formula & space group & case & method & remark & conduction-band effective mass [m₀] \\
\hline
Ba2La2O5 & P4/mmm & on the lattice of Ba2Y2O5 & TM & - & 0.52 \\
Sr2TeSe2 & I4/mmm & - & DFT-LDA & - & 0.29 \\
Y3ScIn4O12 & Pm & - & DFT (PBEsol) & - & 0.39 \\
Ba4Bi2S & I4/mmm & at 3 GPa & DFT (PBEsol) & doubtful: two programs disagree under PBEsol & 0.32 \\
SnTiO3 & I4/m & - & DFT (PBEsol) & - & 0.89 \\
Cd2Hg2Zn4SeS7 & Pm & +4.5% shear strain between [010] and [001] & DFT (PBEsol) & - & 0.09 \\
CsRbPdH4 & I-4m2 & - & mBJ & doubtful & 1.60 \\
carbon disulfide & R-3c & - & rev-vdW-DF2 & - & 1.97 \\
Ga3Al5P7As & R3m & -1.5% biaxial strain in the (0001) plane & DFT (r2SCAN) & - & 0.34 \\
GdAgOTe & P4/nmm & - & hybrid DFT (HSE06) & - & 0.22 \\
Cs3NaTe4 & Immm & - & AM05 & doubtful: the gap is so narrow that the bands may be inverted & 0.27 \\
LaHfNO2 & Pmma & - & LAK & - & 0.57 \\
Mg2Cd3S4Se & Imm2 & - & DFT (PBEsol) & - & 0.17 \\
C9H6AuClN3PS3 & P-1 & - & r²SCAN+D4 & doubtful & 5.53 \\
C6H14N2Te10 & P-1 & -2.4% uniaxial strain along [100] & rVV10 & - & 0.55 \\
Rb2TeO2F4 & I4/m & - & DFT (r2SCAN) & - & 0.90 \\